DFT results

According to rev-vdW-DF2, the reaction SiHOC(CH3)(CHC(CH3)(O))* → acac* + SiH* on Ni(111) (acac: acetylacetonate) has a breaking O-Si bond distance at the TS of 2.38 Å, a magnitude of the imaginary vibrational wavenumber at the saddle point, slab kept rigid of 123 cm-1, a net adsorbate charge at the transition state from Bader analysis of -0.21 e and a ZPE(TS) − ZPE(reactant state) of -0.02 eV.

At the transition-state theory on HSE06-D3(BJ)//r²SCAN+rVV10 level, TiCl4 adsorbed on amorphous TiO2 with 4.1 OH per nm² (1.46 nm² cell) (remark: not checked against measurements; one patch of a glass that a learned potential made; the adsorbed molecule has a nearly broken bond) shows an Arrhenius activation energy E_a,des for desorption of the intact molecule, T = 250 °C of 1.68 eV, a log10 of the molecular desorption rate constant in s⁻¹ at 150 °C of -2.4, a log10 of the molecular desorption rate constant in s⁻¹ at 250 °C of 1.4, a log10 of the molecular desorption rate constant in s⁻¹ at 350 °C of 4.0 and a log10 of the molecular desorption rate constant in s⁻¹ at 450 °C of 5.8.

At the RPBE//rev-vdW-DF2 level, the (001) surface of ZrAl3 (space group I4/mmm) (outer planes as cut: Zr/Al/Al2/Al at depths of 0.0/0.1/2.3/4.4 Å, axes: 4.0 × 4.0 × 17.3 Å) (remark: not checked against measurements) shows a surface formation energy (at mid-range chemical potentials) of 2.00 J m-2.

At the DFT-HSE06 level, a defect pair of P at the Si position and a H interstitial in sinoite (Si2N2O) (charge -1, spin 1/2, about C1 symmetry, nucleus: O with 1 P at 1.63 Å and 1 Si at 1.64 Å, 1.63 Å from the atom with the most spin) (remark: this charge is never the stable one) shows a ¹⁷O Fermi contact term of -7.28 MHz, a ¹⁷O dipolar hyperfine coupling T (A∥ = a_iso + 2T) of -9.51 MHz, a ¹⁷O NQCC of -5.27 MHz, an asymmetry parameter η of 0.63, a spin density integrated over the atom's Voronoi cell of 0.059 electrons and a s-projected spin magnetization within the atom's PAW sphere of 0.001 electrons.

At the ωB97M-V//ωB97X-D3(BJ) level, electron-impact ion-pair formation from gas-phase PdOBr giving PdBr⁺ and O⁻ (remark: not checked against measurements; unsure, as CCSD(T) disagrees) shows a thermochemical threshold at 0 K of 9.94 eV.

According to ωB97M-V//ωB97X-D3(BJ), gaseous triaz (name: the neutral radical of the 1,3-diisopropyltriazenido ligand) (remark: not checked against measurements) has a vertical IP of 8.14 eV, a vertical electron affinity EA_v of 1.26 eV and an E(neutral) − E(anion) at the anion's equilibrium geometry of 2.26 eV.

According to DLPNO-CCSD(T)/CBS//B3LYP-D4 plus ωB97M-V/SMD solvation, Si-Cl hydrolysis (aq., HF-assisted, Si(SiH3)3-Cl cluster for post-halogen-etch Si) (3 additional explicit H₂O, etchant at 1 mol L⁻¹, associative reaction path) (remark: this method missed its lab check; the vibrations don't confirm a saddle) has a ΔG‡(TS1) vs. separated reactants (Si–O formation, 25 °C) of 43.4 kJ mol⁻¹.

At the r²SCAN-D4/SMD//B3LYP-D4 level, aq. HO2⁻ oxidation of GeF3-SiH3 (Ge-Si bond, cluster model for SiGe) (3 extra explicit H2O, [etchant] = 1 M, multistep oxidation pathway) (remark: this method missed its lab check; ωB97M-V's barriers for Ge and SiGe are far above those from measured etch rates) shows a Gibbs free energy barrier at 25 °C (largest rise from the reactants or any preceding minimum) of 22.7 kJ mol⁻¹ and a log₁₀(k_TST/s⁻¹) per bond (25 °C, [etchant] = 1 M) of 8.8.

At the DFT-r2SCAN level, a defect pair of Cl at the C position and a vacant C site in 4H-SiC (both defect sites at hexagonal (h) C positions, net magnetization 1 μB in charge state 0 and 0 μB in charge state -1) (remark: this method missed its lab check) shows an E(0/-) - E_VBM of 2.41 eV and an E_CBM - E(0/-) of 0.19 eV.

According to transition-state theory on ωB97M-V//r²SCAN+rVV10, the reaction [C2H2N3]* + HfCl4 → Cl* + [C2H2N3]HfCl3 at a full inhibitor layer of 1,2,4-triazole (bound by triazole + OH* → C2H2N3* + H2O; 3.4 per nm²), less one molecule per cell, on a-SiO2 with a surface OH coverage of 4.1 per nm² (at a gas pressure of 10 Pa, in a 1.45 nm² simulation cell) (remark: not checked against measurements; one patch of a glass that a learned potential made; the slab has a lower form; with estimated vibrations) has a log10 of the first-order rate constant for reaction of the adsorbed species, in s⁻¹, at 250 °C of -3.1.

At the r²SCAN+rVV10 level, a substrate-free Hf0.5Zr0.5O2 film 6 cation layers thick, cut parallel to the (100) plane of the non-polar Pbcn crystal (indexing basis (a, b, c) = (4.9, 5.7, 5.2) Å, interleaved Hf and Zr planes, ε_∥ = +1.5% (biaxial), both faces bare) (remark: not checked against measurements) shows a mean metal–ligand bond distance ⟨d⟩ in metal layer 1 numbered from the surface and averaged over the two faces of 2.016 Å, a mean metal–ligand bond distance ⟨d⟩ in metal layer 2 numbered from the surface and averaged over the two faces of 2.092 Å and a mean metal–ligand bond distance ⟨d⟩ in metal layer 3 numbered from the surface and averaged over the two faces of 2.094 Å.

At the DFT-r2SCAN level, an O atom (bonded to 2 In and 1 Zn; 3.29 Å from the defect) at an O vacancy (charge +2; the missing O was bonded to 1 In, 1 Ga and 1 Zn; nearest metals Zn at 2.2 Å, In at 2.2 Å, Ga at 2.3 Å, Zn at 3.3 Å and In at 3.4 Å) in amorphous mixed oxide of indium, gallium and zinc in the atomic proportions 4:2:3 (remark: such values missed their lab check; a learned potential made the glass) shows a C_Q (e²qQ/h) of ¹⁷O of 4.89 MHz and an electric field gradient asymmetry parameter of 0.68.

At the DFT-r2SCAN level, polar orthorhombic (Pca21) HfO2 with Mg on 6.25% of the cation sites and Ta on 12.5% of the cation sites (stress-free, one quasi-random Hf26Ta4Mg2O64 cell, single domain, axis 1 the long one and 3 along the polarization as counted from fluorite) (remark: not checked against measurements) shows a piezoelectric stress constant e33 of -1.42 C/m², a piezoelectric stress constant e31 of -2.48 C/m², a piezoelectric stress constant e32 of -1.60 C/m², a piezoelectric stress constant e15 of -0.37 C/m² and a piezoelectric stress constant e24 of 0.58 C/m².

At the PBEsol ΔSCF on r²SCAN+rVV10 geometries level, an O atom (in ClMoO2; bonded to Mo; one of 2 alike) of the adsorbed product of the step N-H* + MoO2Cl2 → N-MoO2Cl* + HCl on Si(100)-(2×1), with one NH2 and one H on each dimer, and every NH2 on the same side of the row (coverage 0.85 per nm²) (remark: not checked against measurements; the product may have lower forms; less sure, as electrons probably drifted into a level that the hole pulls down) shows an O 1s CLS vs. Mo-bonded O in gas-phase MoO2Cl2 of -3.37 eV.

At the DFT-r2SCAN level, H at an interstitial site in low-density amorphous InGaZnO4, ρ = 5.24 g cm⁻³ (averaged over all O with 2 Ga and 1 Zn nearest neighbours) (remark: a learned potential made the glass; not checked against measurements) shows a relative site energy versus the average O site (q = +1) of 0.07 eV.

At the transition-state theory on ωB97M-V//r²SCAN+rVV10 level, the reaction HfCl4 → HfCl3* + Cl* at a full inhibitor layer of butanethiol (bound by BuSH + OH* → C4H9S* + H2O; 3.3 per nm²), less one molecule per cell, on a-HfO2 with a surface OH coverage of 6.7 per nm² (at a gas pressure of 10 Pa, in a 1.19 nm² simulation cell) (remark: not checked against measurements; one patch of a glass that a learned potential made; the product can fall back, so it assumes a further step that takes 1 s; with estimated vibrations) shows a log10 of the net turnover frequency in s⁻¹ at 150 °C, neglecting competing reactions of -5.5, a log10 of the net turnover frequency in s⁻¹ at 250 °C, neglecting competing reactions of -4.5 and a log10 of the net turnover frequency in s⁻¹ at 350 °C, neglecting competing reactions of -3.8.

According to PBE0-D3(BJ)//ωB97X-D3(BJ), the gas-phase dissociative ionization e⁻ + BMeF → BMe + F⁺ + 2 e⁻ (remark: not checked against measurements) has a thermochemical threshold at 0 K of 23.58 eV.

According to transition-state theory on r²SCAN+rVV10, the reaction O-H* + HfCpCl3 → O-Hf(C5H5)Cl2* + HCl (HfCpCl3 = trichloro(cyclopentadienyl)hafnium) on Cu2O(100) with 5.6×10¹⁴ cm⁻² bridging OH (copper native oxide model) (at a gas pressure of 10 Pa, in a 1.43 nm² simulation cell) (remark: this method missed its lab check on sticking probabilities) has a log10 of the rate constant of the reverse reaction in s⁻¹ at 250 °C of 10.0 and a log10 of the reaction probability at 250 °C of 0.0.

At the RPBE//r²SCAN+rVV10 level, the reaction triazole → C2H2N3* + H* (by N-H scission; triazole = 1,2,4-triazole) on bare W(110) (1.13 nm² cell) (remark: r2SCAN+rVV10 missed its lab check on barriers) shows an activation barrier relative to the adsorbed state of 1.15 eV and a TS energy relative to separated reactants of 0.32 eV.

According to ωB97M-V//r²SCAN+rVV10, the reaction O-[C4H12NSi]* + AlMe2(OiPr) → O-AlMe(OiPr)* + [C4H12NSi]Me (AlMe2(OiPr) = isopropoxodimethylaluminium) at a full inhibitor layer of bis(dimethylamino)dimethylsilane (bound by SiMe2(NMe2)2 + H* → SiC4H12N* + C2H7N; 1.8 per nm²), less one molecule per cell, on amorphous Al2O3 with 7.2 OH per nm² (1.11 nm² cell) (remark: not checked against measurements; one patch of a glass that a learned potential made; other bonds change too; the slab has a lower form) has a reaction energy from the separated reactants to the adsorbed products of -2.02 eV and an energy of the separated products relative to the separated reactants of -1.00 eV.

According to transition-state theory on optB88-vdW//r²SCAN+rVV10 (no better than guessing on published processes), the initial uptake of (diisopropylamino)silane after the inhibitor (dimethylamino)trimethylsilane (100 Pa; a full layer wherever it stays) on bare Mo(110) versus amorphous Si3N4 with 4.3 NH2 and 4.3 NH per nm² (precursor at 10 Pa) (remark: r2SCAN+rVV10 missed its lab check on sticking probabilities; first steps on ideal surfaces, not a film's selectivity; one patch of a glass that a learned potential made; the slab has a lower form; this approach missed its lab check on selectivity; uptake on Mo(110) may be too high; uptake on Si3N4 may be too low) has a log10 uptake rate on Mo(110) minus log10 uptake rate on Si3N4 at 150 °C of 11.4, a log10 uptake rate on Mo(110) minus log10 uptake rate on Si3N4 at 250 °C of 10.4 and a log10 uptake rate on Mo(110) minus log10 uptake rate on Si3N4 at 350 °C of 9.8.

According to r²SCAN on r²SCAN+rVV10 geometries, a C atom (in C6H18N3Sn; bonded to 3 H and N; one of 6 alike) of the adsorbed product of the step N-H* + Sn(NMe2)4 → N-Sn(NMe2)3* + HNMe2 on β-Si3N4(0001) termination carrying 6.0 NH2 + 6.0 NH per nm² (at a coverage of 0.67/nm²) (remark: the product may have lower forms) has a net Bader charge of the carbon atom in the ground state of 0.38 e, a final-state partial charge on C from Bader analysis, including the charge of the core hole of -0.76 e, an adsorbate's uptake of Bader electrons in response to core ionisation (overstates the charge transfer) of 0.12 and a difference between the highest and lowest initial-state C 1s shifts of like atoms of 0.33 eV.

At the scalar-relativistic LDA level, an isolated system of one neutral chromium atom and one neutral nickel atom (lowest potential curve found, separated-atom asymptote set to zero) (remark: not checked against measurements) shows an energy relative to the separated atoms at R = 0.6 Å of 566.7 eV, an energy relative to the separated atoms at R = 0.7 Å of 309.2 eV, an energy relative to the separated atoms at R = 0.8 Å of 178.1 eV, an energy relative to the separated atoms at R = 0.9 Å of 104.7 eV, an energy relative to the separated atoms at R = 1 Å of 60.75 eV and an energy relative to the separated atoms at R = 1.1 Å of 34.60 eV.

According to r²SCAN+rVV10, a Zn interstitial in In4AsP3 (space group P-43m) (chemically ordered alloy) (remark: a lower state may be missing; the spin is unsure) has a number of unpaired electrons (q = +2) of 0.0, a number of unpaired electrons (q = +1) of 1 and a local magnetic moment on the Zn atom in charge state +1, within its PAW sphere of 0.18 μB.

According to DFT-HSE06, Li and Ga co-doped wurtzite ZnO (8.33% and 8.33% of cation sites, respectively) (relaxed lattice parameters and positions (zero stress), one Zn40Li4Ga4O48 SQS, no configurational averaging) (remark: the same calculation in r2SCAN+rVV10 missed its lab check) has an ion-clamped dielectric constant perpendicular to c of 3.62 and an optical dielectric constant along the c-axis of 3.67.

At the DFT-HSE06 level, interstitial Cl in amorphous Ga-Zn oxide (Ga:Zn = 1:1) (at a site where it rests at charge -1 as a chloride ion, with Cl bonded to Zn at 2.32 Å, Ga at 2.63 Å, Fermi level at the conduction band minimum, against ½Cl2) (remark: a learned potential made the glass; not checked against measurements; one site in one model) shows an E^f (q = -1) of -1.34 eV.

At the r²SCAN+rVV10//rev-vdW-DF2 level, the elementary step SiH2F* + * → SiH2* + F* on tetragonal MoSi2(112) with Si termination (remark: not checked against measurements) shows a ΔE of reaction with adsorbates at infinite separation of -0.56 eV.

According to scalar-relativistic r²SCAN, an isolated system of one neutral copper atom and one neutral rhodium atom (lowest potential curve found, separated-atom asymptote set to zero) (remark: not checked against measurements) has an energy relative to the separated atoms at R = 2.2 Å of -2.213 eV.

According to r²SCAN-D4//ωB97X-D3(BJ), the gas-phase ion-pair formation e⁻ + ZrO(OH) → ZrO⁺ + OH⁻ + e⁻ (remark: not checked against measurements) has a thermochemical threshold at 0 K of 10.32 eV.

At the rev-vdW-DF2 level, the reaction MoHCp(CO)2* → MoH(CO)2* + (Cp)* on Mo(110) (remark: a lower path, on which other bonds change too, may exist; DFT didn't follow the whole path) shows a breaking Mo-C bond distance at the TS of 2.29 Å, a magnitude of the imaginary vibrational wavenumber at the saddle point, slab kept rigid of 115 cm-1, a net adsorbate charge at the transition state from Bader analysis of -2.54 e and a ZPE(TS) − ZPE(reactant state) of -0.14 eV.

At the RPBE//rev-vdW-DF2 level, CHNCH on Al/Co-terminated CoAl(110) (remark: the same calculation in rev-vdW-DF2 missed its lab check) shows a ΔE_f (vs. CH4(g), NH3(g), H2(g)) of 4.30 eV.

According to r²SCAN on r²SCAN+rVV10 geometries, a Cl atom (bonded to Mo) of intact adsorbed MoCl5 on bare Ru(0001) (coverage 0.99 per nm²) has a net Bader charge of the chlorine atom in the ground state of -0.53 e.